When Al/Ni-terminated NiAl(110) with adsorbed CH3CCH2N(CH3)CH3 is calculated with optB88-vdW//rev-vdW-DF2 (remark: the same calculation in rev-vdW-DF2 missed its lab check), the formation energy (against CH4(g), NH3(g) and H2(g)) is 4.35 eV. When polar orthorhombic (Pca21) ZrO2 with Al on 6.25% of the cation sites, Ce on 3.12% of the cation sites and compensating vacancies on 1.56% of the O sites (stress-free, one quasi-random Zr29Al2CeO63 cell) is calculated with HSE (remark: not checked against measurements), the calculated band gap (counting any defect levels) is 3.7 eV. When the gas-phase dissociative ionization e⁻ + ZnEtI → ZnI + C2H5⁺ + 2 e⁻ is calculated with ωB97M-V//ωB97X-D3(BJ) (remark: not checked against measurements), the thermochemical threshold energy at 0 K is 10.81 eV. We ran HISS on interstitial O in amorphous InGaZnO4 (cooled at 270 K/ps) (at a site where it rests at charge 0 as a peroxide ion, with O bonded to Ga at 2.10 Å, In at 2.19 Å, Ga at 2.28 Å, and O bonded to In at 2.22 Å, In at 2.24 Å) (remark: a learned potential made the glass; not checked against measurements, and a related check on crystals missed; a single hole may be bound too weakly; one site in one model; includes a lasting rearrangement of the glass) and found that its transition level below conduction band (0/-1) is 1.26 eV, its transition level below conduction band (-1/-2) is 1.80 eV, its transition level above valence band (0/-1) is 2.24 eV and its transition level above valence band (-1/-2) is 1.70 eV. When the gas-phase reaction GeCl3(OiPr) → GeCl3(OH) + propene is calculated with ωB97M-V//PBE0-D3(BJ) (remark: not checked against measurements), the reaction enthalpy at 298 K is 67.6 kJ/mol, the Gibbs energy of reaction at 298 K and 1 bar is 12 kJ/mol, the Gibbs energy of reaction at 500 K and 1 bar is -28 kJ/mol and the Gibbs energy of reaction at 700 K and 1 bar is -68 kJ/mol. We ran RPBE//rev-vdW-DF2 on the elementary step RhCl(CO)* → RhCl* + CO* on Rh(111) at an I precoverage of 4.0 nm⁻² (1.01 nm² surface supercell) (remark: the barrier may be too high, as the path starts above the reactants' lowest state; the saddle has no imaginary mode on a rigid slab) and found that its activation barrier from the adsorbed reactant is 0.73 eV, its reverse activation barrier from the separately adsorbed products is 0.57 eV and its energy of the transition state less that on the clean surface, both relative to the gas is 0.80 eV. We ran r2SCAN+rVV10 on the reaction Mg (adatom) + Ga (top layer) → Mg (top layer) + Ga (adatom) (incorporation of an adatom) on clean GaN(10-10) (1.32 nm² cell) and found that its mean length of the Mg atom's bonds to the host (as an adatom) is 2.69 Å and its mean length of the Mg atom's bonds to the host (in the top layer) is 2.00 Å. When freestanding monolayer 2H-MoSe2 with SH at the Se site is calculated with r2SCAN+rVV10, the most stable charge with Fermi level in mid gap is 1 e. When an O atom (bonded to 3 Ga; 2.84 Å from the defect) at interstitial H (charge +1; as a hydroxyl; nearest metals Ga at 2.4 Å, Ga at 2.5 Å, Ga at 2.5 Å, Ga at 2.7 Å and Ga at 2.8 Å) in Ga2O3 (amorphous) is calculated with LAK on r2SCAN geometries (remark: such values missed their lab check; a learned potential made the glass), the quadrupole coupling C_Q of ¹⁷O is 5.61 MHz. When a C atom (bonded to 3 H and C; one of 2 alike) of intact adsorbed Ru(EtCp)2 on pristine molybdenum (110) substrate (coverage = 0.89/nm2) is calculated with r2SCAN ΔSCF on r2SCAN+rVV10 geometries (remark: not checked against measurements; partly dissociated, with a bond stretched by over 18%), the core-level C 1s binding-energy shift (relative to C bonded to 3 H and C in gaseous Ru(EtCp)2, after adding the adsorbate-free surface's work function) is -0.96 eV, the initial-state part of the C 1s shift (relative to C bonded to 3 H and C in gaseous Ru(EtCp)2, after adding the adsorbate-free surface's work function) is 1.63 eV and the final-state (screening) part of the C 1s shift (relative to C bonded to 3 H and C in gaseous Ru(EtCp)2, after adding the adsorbate-free surface's work function) is -2.59 eV. When P42/mnm SnO2 with [Cl_O] = 1.7×10²¹ cm⁻³ (3.12% of O sites) (periodic impurities in the neutral charge state, lattice vectors from r2SCAN before doping, defect point group C_2v, SOC off) is calculated with TASK on r2SCAN geometries (remark: not checked against measurements; another form is close in energy, and other methods may prefer it), the shift of the valence band edge on doping (aligned at the host's cores) is -0.031 eV, the spectral weight kept by the valence band edge is 94 %, the share of the valence band edge on Cl is 2.1 %, the shift of the conduction band edge on doping (aligned at the host's cores) is -0.078 eV, the spectral weight kept by the conduction band edge is 97 % and the share of the conduction band edge on Cl is 1.6 %. When the gas-phase dissociative ionization e⁻ + Mo(iPr)F5 → MoF5 + iPr⁺ + 2 e⁻ is calculated with B2GP-PLYP-D3(BJ)//ωB97X-D3(BJ) (remark: not checked against measurements), the thermochemical threshold energy at 0 K is 8.47 eV.